With r2SCAN on r2SCAN+rVV10 geometries, we obtain for a C atom (in C8H26N4Zr; bonded to 3 H and N; one of 8 alike) of reacted Zr(NMe2)4 (turned into C8H26N4Zr (with H2 from the slab, on O)) on α-cristobalite SiO2 (101) with silanol number αOH = 4.9 nm⁻² (single silanols) (adsorbed at an areal density of 0.61/nm²) (remark: other products may be lower) a Bader charge on C in the ground state of 0.37 e, a final-state partial charge on C from Bader analysis, including the charge of the core hole of -0.74 e, an increase in the adsorbate's Bader electron population with the core hole (an overestimate of the charge transfer) of 0.10 and a range (max − min) of C 1s shifts over like atoms in the initial-state approximation of 0.49 eV.